{"formula": "Fe2P", "sg": "P-62m", "xc": "r2SCAN with spin-orbit coupling, self-consistent", "self-consistent anisotropy energy per magnetic atom in r2SCAN [meV]": 0.160}